First-principles data

HF adsorbed on silanol-terminated α-quartz SiO2(0001), 9.7 geminal Si–OH nm⁻², associative (non-dissociative) adsorption at 0.70 nm⁻² / CCSD(T)-corrected RPA+rSE//r2SCAN+rVV10 (remark: not checked against measurements) / binding energy to the surface (negative if bound) -0.46 eV
Br2 adsorbed at the fluorinated (0001) face of α-Al2O3, 15.3 bridging F per square nanometre, associative (non-dissociative) adsorption at 0.73 nm⁻² / ωB97M-V//r2SCAN+rVV10 (remark: not checked against measurements) / binding energy to the surface (negative if bound) -0.23 eV